Calculated properties

[rev-vdW-DF2] elementary step SiF₃CH₃* → SiF₂CH₃* + F* on Si-terminated MoSi₂(112) (tetragonal phase) at an initial F* coverage of 14.5 nm⁻², supercell area of 1.24 nm² (remark: this method missed its lab check on clean surfaces' barriers; the layer has a lower arrangement that the search missed; the surface itself rearranges; counts from the reactant's rearranged layer; the top may be too high, as its layer is in a higher form than the reactant's; may include a further rebuilding of the surface): apparent activation barrier, referenced to the gas-phase reactant = 2.06 eV, transition-state energy relative to that on the clean surface, both referenced to the gas phase = 1.37 eV
[RPBE//rev-vdW-DF2] surface reaction Si₂H₆* → SiH₃SiH₂* + H* over Ru(0001) in the presence of 1.9 adsorbed acac groups per nm², 1.59 nm² cell, acac: acetylacetonate: apparent activation barrier, referenced to the gas-phase reactant = -3.13 eV
[r2SCAN+rVV10//rev-vdW-DF2] HF(ads) → F(ads) + H(ads) on Mo(110) with 10.7 F atoms per nm² preadsorbed, supercell area of 1.12 nm² (remark: the same calculation in rev-vdW-DF2 missed its lab check on clean surfaces' barriers; the layer has a lower arrangement that the search missed; the layer rearranges into a higher form than its reference, and a lower one may exist; any barrier to entering the layer is left out): apparent activation barrier, referenced to the gas-phase reactant = -0.16 eV
[RPBE//rev-vdW-DF2] the reaction C2H4* → CH2CH* + H* on Ir(111) precovered with 3.9 C per nm², 1.03 nm² cell (remark: the search may have missed a lower arrangement of the layer; any barrier to entering the layer is left out): apparent activation barrier, referenced to the gas-phase reactant = 0.26 eV
[optB88-vdW//rev-vdW-DF2] the reaction RhCl(CO)2* → RhCl(CO)* + CO* on Rh(111) precovered with 9.9 Si per nm², 1.01 nm² cell (remark: the same calculation in rev-vdW-DF2 missed its lab check on clean surfaces' barriers): apparent activation barrier, referenced to the gas-phase reactant = -2.66 eV, transition-state energy relative to that on the clean surface, both referenced to the gas phase = 0.60 eV
[RPBE//rev-vdW-DF2] SiClF₃_ad → SiClF₂_ad + F_ad on TiSi₂(021) (C49 phase, Si termination, axes b > c > a) (remark: DFT didn't follow the whole path): apparent activation barrier, referenced to the gas-phase reactant = 0.97 eV